DFT results

DFT-LDA run on hexagonal Cu₂La (P6/mmm), at a pressure of 7.5 GPa finished: calculated energy band gap = 0.00 eV